Mo$_3$Hf$_2$Si$_4$ (P4$_1$2$_1$2, no. 92); r²SCAN; shear modulus 106 GPa; Young's modulus 271 GPa
PdBaP$_2$O$_7$ (P$\bar{1}$, no. 2); r²SCAN; shear modulus 15 GPa; Young's modulus 40 GPa
zincblende SnGe; r2SCAN+rVV10; shear modulus 36 GPa; Young's modulus 90 GPa
TaHoN$_2$ (Pnma, no. 62); r²SCAN; shear modulus 159 GPa; Young's modulus 390 GPa
SnLi$_2$ (Cmcm, no. 63); r²SCAN; shear modulus 26 GPa; Young's modulus 63 GPa
MnK$_6$F$_8$ (Fm$\bar{3}$m, no. 225); r2SCAN+U; shear modulus 18 GPa; Young's modulus 46 GPa
TaGeAs (P4/nmm, no. 129); r2SCAN+rVV10; shear modulus 108 GPa; Young's modulus 266 GPa
SnBaSb$_2$ (I4/mcm, no. 140); r²SCAN; shear modulus 19 GPa; Young's modulus 49 GPa
In$_2$MgPr$_3$ (P$\bar{3}$m1, no. 164); r²SCAN; shear modulus 24 GPa; Young's modulus 62 GPa
Zn$_4$Rh$_2$Pr (I4/mmm, no. 139); r²SCAN; shear modulus 45 GPa; Young's modulus 121 GPa
SnHf$_3$C$_2$ MAX phase; r²SCAN; shear modulus 119 GPa; Young's modulus 290 GPa
PdNi$_4$Zr (F$\bar{4}$3m, no. 216); r²SCAN; shear modulus 97 GPa; Young's modulus 250 GPa
Ag2Te2Se (R-3m); r2SCAN+rVV10; shear modulus 7 GPa; Young's modulus 20 GPa
Cs2RbAs2Cl9 (P-3m1); r2SCAN+rVV10; shear modulus 10 GPa; Young's modulus 26 GPa
Y4Al2O (I4/mmm); r²SCAN; shear modulus 41 GPa; Young's modulus 104 GPa
GaTi$_2$O (P6$_3$/mmc, no. 194); r²SCAN; shear modulus 91 GPa; Young's modulus 230 GPa